Calculated properties

[WC] cubic CuGaRhTa in F-43m, neutral Cu monovacancy, 32 atoms per supercell, pure elements as reference (remark: doubtful: it includes the strain energy of another functional's geometry): formation energy = 0.11 eV
[hybrid DFT (HSE06)] hexagonal NiPb3Y5 in P6_3/mcm, neutral antisite Pb on the Y sublattice (8-fold site), 36 atoms per supercell, pure elements as reference (remark: doubtful: it includes the strain energy of another functional's geometry): formation energy = 1.37 eV
[PET-OMat-S+D3(BJ) (machine-learned potential)] monoclinic Hf2S4Se2Sn in Cm, neutral Hf monovacancy (site 2 of 2), 27 atoms per supercell, pure elements as reference: formation energy = 6.36 eV
[DFT-PBEsol] ZnGa3Al12 in P4/mmm, neutral Al vacancy (site 2 of 5), 32-atom cell, from the pure elements (remark: doubtful): formation energy = 0.27 eV
[AM05] triclinic As5GaIn5N in P1, neutral In monovacancy (site 3 of 5), 24 atoms per supercell, pure elements as reference (remark: doubtful: it includes the strain energy of another functional's geometry): formation energy = 2.74 eV
[hybrid DFT (HSE06)] Y3Pt8Cu in P1, neutral Pt vacancy (site 4 of 4), 36-atom cell, from the pure elements (remark: doubtful: it includes the strain energy of another functional's geometry): formation energy = 2.19 eV
[PET-OMAD-S (machine-learned potential)] trigonal Rh2Te in P31m, neutral antisite Te on the Rh sublattice (4-fold site), supercell of 27 atoms, under rhodium-rich conditions (remark: doubtful: a label or description may not fit the structure that was computed): formation energy = 1.58 eV
[r²SCAN+rVV10] hexagonal C2SbSc3 in P6_3/mmc, neutral Sc monovacancy (6-fold site), 36 atoms per supercell, pure elements as reference: formation energy = 8.89 eV